First-principles data

Ba$_{4}$BiP (P4/mmm, tetragonal), neutral Bi$_{\mathrm{Ba}}$, supercell size: 24 atoms, reference: pure elements
functional: r2SCAN meta-GGA
energy of formation: 0.15 eV

NbW$_{3}$Mo$_{6}$(100) (P2$_{1}$/m, monoclinic), t$_{film}$ = 14.9 Å
functional: HSE06 hybrid DFT
electron work function: 3.42 eV